Compound & Space group & Theory & Result \\
\hline
Al$_{7}$Mn$_{5}$Sc$_{6}$ & P6$_{3}$/mcm, No. 193 & r²SCAN & J$_{s}$ 0.29 T; spin polarization P at the Fermi energy -23 % \\
CaPd$_{4}$Y$_{3}$ & P4/mmm, No. 123 & r²SCAN & Ca 3d projected DOS at the Fermi level (states/eV per Ca atom) 0.31; Y 4d projected DOS at the Fermi level (states/eV per Y atom) 0.70; Pd 4d projected DOS at the Fermi level (states/eV per Pd atom) 0.15 \\
AsI$_{3}$Pb$_{6}$Sb$_{2}$ & C2/m, No. 12 & r2SCAN+rVV10 & mean atoms-in-molecules (AIM) charge on Pb 0.69 e; mean atoms-in-molecules (AIM) charge on Sb -0.75 e; mean atoms-in-molecules (AIM) charge on As -0.95 e; mean atoms-in-molecules (AIM) charge on I -0.57 e \\
O$_{12}$P$_{4}$W & C2/m, No. 12 & HSE06 & theoretical energy gap 2.2 eV \\
O$_{5}$SbTa & C2/c, No. 15 & r²SCAN & r²SCAN bandgap excluding SOC 3.27 eV \\
GeNa$_{2}$NpO$_{6}$ & P4$_{2}$/m, No. 84 & r²SCAN & shear modulus of elasticity 14.3 GPa; Young's modulus of elasticity 40.0 GPa; Poisson's ratio (μ) 0.40; theoretical density 5.44 g/cc; bulk modulus under hydrostatic loading 65.8 GPa; A$_{U}$ 42 \\
ZrTiSi & I4/mmm & r²SCAN & volume per atom 18 Å3/atom \\
Au$_{9}$Ca$_{3}$Sb$_{2}$ & Immm, No. 71 & r²SCAN & plasma energy 3.91 eV; rms Fermi velocity ⟨v_F²⟩^(1/2) 6.78 ×10⁵ m/s; resistivity–mean free path product (ρλ) 23.3 ×10⁻¹⁶ Ω m²; lowest Drude plasma frequency 3.09 eV; largest principal value of ω$_{p}$ 4.55 eV; resistivity–mean free path product along the best axis 18.8 ×10⁻¹⁶ Ω m² \\
Hf2PdAl2 & P4/mbm & r²SCAN & average Bader volume of Hf 16.6 Å³; average Bader volume of Pd 28.3 Å³; average Bader volume of Al 14.0 Å³ \\
AsIrSr & P2$_{1}$3, No. 198 & r²SCAN & Ir 5d orbital occupancy per atom 8.3; E$_{F}$-referenced center of mass of the occupied Ir 5d partial DOS -2.51 eV; As 4s orbital occupancy per atom 1.7; E$_{F}$-referenced center of mass of the occupied As 4s partial DOS -11.84 eV; As 4p orbital occupancy per atom 3.9; E$_{F}$-referenced center of mass of the occupied As 4p partial DOS -4.04 eV \\
Ni$_{6}$Pt$_{5}$ & P1, No. 1 & r²SCAN & bandgap calculated with spin–orbit coupling (SOC) 0.00 eV \\
LaO$_{2}$SeY & P2$_{1}$/m, No. 11 & r²SCAN & elastic modulus c$_{11}$ 123 GPa; elastic modulus c$_{12}$ 43.1 GPa; elastic modulus c$_{13}$ 58.8 GPa; elastic modulus c$_{22}$ 149 GPa; elastic modulus c$_{23}$ 52.4 GPa; elastic modulus c$_{33}$ 173 GPa \\
Al$_{2}$Ba$_{3}$GeSi & Imm2, No. 44 & r²SCAN & nearest-neighbour bond length d(Al–Si) 2.55 angstrom; nearest-neighbour bond length d(Al–Ge) 2.58 angstrom; nearest-neighbour bond length d(Ba–Al) 3.50 angstrom; nearest-neighbour bond length d(Ba–Ge) 3.51 angstrom \\
C$_{6}$H$_{4}$N$_{4}$S$_{3}$ & P2$_{1}$/c, No. 14 & r2SCAN+rVV10 & S 3p orbital occupancy per atom 3.8; sulfur 3p band centre (filled states only, valence band top at zero) -3.33 eV \\
Cr$_{2}$O$_{8}$PbRb$_{2}$ & R$\bar{3}$m, No. 166 & r²SCAN & shear modulus of elasticity 17.9 GPa; Young's modulus of elasticity 47.3 GPa; Poisson's ratio (μ) 0.32; theoretical density 4.85 g/cc; bulk modulus under hydrostatic loading 43.1 GPa; A$_{U}$ 0.16 \\
NaLiCu2Cl4 & I-42m & r²SCAN & electron DOS effective mass 0.40 mₑ; effective density of states for electrons at T = 300 K 6.4e+18 cm⁻³; CB1–CB2 separation 1.85 eV; effective mass (holes) 4.8 mₑ; density-of-states mass m$_{d}$* for holes 11 mₑ; effective DOS N$_{v}$ (T = 300 K) 9.5e+20 cm⁻³ \\
As$_{2}$CuO$_{7}$Pb & P2$_{1}$/c, No. 14 & r2SCAN+U & energy above hull (E$_{hull}$) 0.0 meV/atom; theoretical density 5.77 g/cc; SOC-corrected formation energy -1.354 eV/atom \\
InMg$_{2}$Sc$_{3}$ & P$\bar{3}$m1, No. 164 & r²SCAN & volume per atom 23 Å3/atom \\
O$_{18}$Ru$_{7}$Sr$_{2}$ & P$\bar{1}$, No. 2 & r²SCAN & elastic modulus c$_{11}$ 248 GPa; elastic modulus c$_{12}$ 93.5 GPa; elastic modulus c$_{13}$ 84.0 GPa; elastic modulus c$_{22}$ 244 GPa; elastic modulus c$_{23}$ 96.4 GPa; elastic modulus c$_{33}$ 167 GPa \\
Fe$_{6}$NRh$_{3}$ & R$\bar{3}$m, No. 166 & r²SCAN & nearest-neighbour bond length d(Fe–N) 1.93 angstrom; nearest-neighbour bond length d(Fe–Rh) 2.62 angstrom \\
Ni9PdPt2 & P4/mmm & r²SCAN & Pd magnetic moment 0.29 μ_B; Pt magnetic moment 0.37 μ_B \\
La$_{2}$O$_{6}$PdZn & P2$_{1}$/c, No. 14 & r²SCAN & nearest-neighbour bond length d(Pd–O) 2.01 angstrom; nearest-neighbour bond length d(Zn–O) 2.06 angstrom; nearest-neighbour bond length d(La–O) 2.40 angstrom \\
AgLi$_{2}$NpS$_{4}$ & P2/m, No. 10 & r²SCAN & nearest-neighbour bond length d(Np–S) 2.56 angstrom; nearest-neighbour bond length d(Ag–S) 2.57 angstrom; nearest-neighbour bond length d(Li–S) 2.58 angstrom \\
PtCuGa4 & P4/mmm & r²SCAN & bandgap calculated with spin–orbit coupling (SOC) 0.00 eV \\